Crystal; Space group; Case; Method; Remark; Result
elemental chlorine; No. 87; -; B1WC; -; calculated smallest direct gap 4.166 eV
rorisite (CaFCl); P4/nmm; -2.4% biaxial strain in the (001) plane; r2SCAN; without LO-TO splitting; highest zone-center phonon frequency 364 cm⁻¹
PbGe3C2; P3m1; -2.25% biaxial strain in the (11-20) plane; r2SCAN; -; strain normal to the (11-20) plane 1.411 %
VRhTe; No. 216; -; r2SCAN; -; volume 19 Å³ per atom